Calculations on Cs₂F₈Ru (#12) with r2SCAN shifted to the HSE06 gap yield an onset of direct absorption at 1 per μm of 3.42 eV, a theoretical onset above band gap of 0.00 eV, an onset of direct absorption at 10 per μm of 4.63 eV, a direct absorption at 589 nm of 0.00 per μm and an efficiency of an ideal solar cell 0.5 μm thick by direct absorption of 0.7 %. With r2SCAN, we obtain for HfRu₆Ti₅ (#71) a mean Bader basin volume (Hf) of 12.2 Å³, a mean Bader basin volume (Ti) of 9.2 Å³ and a mean Bader basin volume (Ru) of 19.9 Å³. Calculations on AgSe₇SiY₃ (#173) with r2SCAN shifted to the HSE06 gap yield a refractive index at 589 nm (across c) of 3.03 and a refractive index at 589 nm (along c) of 2.96. Calculations on MnCr2GeTe6 (R3) with r2SCAN+rVV10 yield a field gradient Vzz (Mn) of 0.42 ×10²¹ V/m², a field gradient's asymmetry (Mn) of 0.00, a quadrupole coupling size (Mn) of 3.36 MHz, a highest NQR line (Mn) of 1.01 MHz, a field gradient Vzz (Ge) of 1.53 ×10²¹ V/m² and a field gradient's asymmetry (Ge) of 0.00.